Q: What does r²SCAN give for orthorhombic NiSnGe [Pnma, no. 62]?
A: The ΔH_f is -0.09 eV per atom.

Q: What does r²SCAN give for CrRhGa2 [Fm-3m]?
A: The 450 nm reflectance is 46 %, the 550 nm reflectance is 47 %, the 633 nm reflectance is 48 % and the 650 nm reflectance is 47 %.

Q: What does r2SCAN+rVV10 give for triclinic C16H13ClO3 [P-1, no. 2]?
A: The convex hull distance ΔE_hull is 232 meV atom⁻¹, the atomisation energy per atom is 5.13 eV per atom and the density is 1.50 g/cm³.

Task: estimate the r2SCAN shifted to the HSE06 gap result for BaAuNpO6 [C2].
Answer: long-wavelength refractive index 2.11, ion-clamped dielectric constant 4.47, real part of the complex refractive index at 589 nm 2.23, birefringence Δn at long wavelengths 0.244, Δn at 589 nm 0.268 and direct absorption onset at α = 1 μm⁻¹ 2.67 eV

Task: estimate the r2SCAN+U result for monoclinic KTl2UCl6 [C2/m, no. 12].
Answer: E_VBM − E_VBM(opposite spin) 2.94 eV and onset of opposite-spin states above the bottom of the conduction band 0.02 eV

Q: What does r²SCAN give for Sr2CuNiN2 [Pmmm]?
A: The mean atomic volume is 16.9 Å^3/atom.

Task: estimate the r²SCAN result for monoclinic Sc2Rh3O8 [C2/m, no. 12].
Answer: net magnetic moment μ 0.08 Bohr magnetons per atom

Task: estimate the r²SCAN result for tetragonal SmCo9Si4 [I4/mcm, no. 140].
Answer: 5d orbital population per Sm atom (occupied states) 2.4, Sm 5d-band center vs. E_F (occupied states) -3.01 eV, 3d orbital population per Co atom (occupied states) 7.9, Co 3d-band center vs. E_F (occupied states) -2.41 eV, 3p orbital population per Si atom (occupied states) 3.1 and Si 3p-band center vs. E_F (occupied states) -4.39 eV

Task: estimate the HSE06 result for monoclinic NdGaGe2O7 [P2_1/c, no. 14] (remark: 4f levels left out).
Answer: calculated VBM–CBM gap 4.97 eV

Task: estimate the r2SCAN+rVV10 result for tetragonal Ba8Bi4H2O [I4/mmm, no. 139].
Answer: ab-plane hole mass 0.27 m_0 and m_h* along c 13 m_0

Q: What does r²SCAN give for trigonal PrAlSi2 [P-3m1, no. 164]?
A: The average volume of praseodymium atoms by Bader partitioning is 21.4 Å³, the average volume of aluminum atoms by Bader partitioning is 8.3 Å³ and the average volume of silicon atoms by Bader partitioning is 27.5 Å³.

Task: estimate the r²SCAN result for hexagonal YIr2Al3 [P6/mmm, no. 191].
Answer: interband contribution to ε_2 at 3 eV 9.8 and interband contribution to ε_2 at 5 eV 10